With PBE, we obtain for the (111) surface of L12 Fe3Pt in Pm-3m (4.2 Å film) a magnetic moment of 2.2 μB/atom.
Calculations on a (110) slab of tetragonal CoCuAl2 in P4/mmm (8.2-Å-thick slab) with r2SCAN yield a magnetic moment of 0.2 μB/atom.
Calculations on a (100) slab of monoclinic Fe2Co5 in C2/m (3.9-Å-thick slab) with LDA yield a magnetic moment of 2.1 μB/atom.
With PBEsol, we obtain for the (110) surface of FeCoPt2 in Pmmm (4.3 Å film) a magnetic moment of 1.5 μB/atom.
Calculations on a sheet of CrBr2 in C2/m (4 layers) with LDA (remark: not the ground state) yield a magnetic moment of 1.3 μB/atom.
Calculations on the (0001) surface of corundum V2O3 in R-3c (9.5 Å film) with PBEsol yield a magnetic moment of 0.5 μB/atom.
Calculations on a (100) film of Pt2Pd3 (about 8 Å thick ({211} on the underlying cubic axes), with Ni for the outermost Pd) with PBE yield a magnetic moment of 0.4 μB/atom.
Calculations on a (001) slab of beta-iron monoboride in Pnma (8.0-Å-thick slab) with PW91 yield a magnetic moment of 0.8 μB/atom.
Calculations on orthorhombic FePt2Ni in Pmmm with PBEsol yield a magnetic moment of 1.0 μB/atom.
Calculations on cubic CuRu3 in Pm-3m with LDA yield a magnetic moment of 0.2 μB/atom.
Calculations on a (110) slab of monoclinic MnSb4 in C2/m (7.9-Å-thick slab) with PBE yield a magnetic moment of 0.7 μB/atom.
Calculations on a (11-20) slab of rhombohedral Co2Ni3Cu2 in R3m (3.7-Å-thick slab) with PBE yield a magnetic moment of 0.9 μB/atom.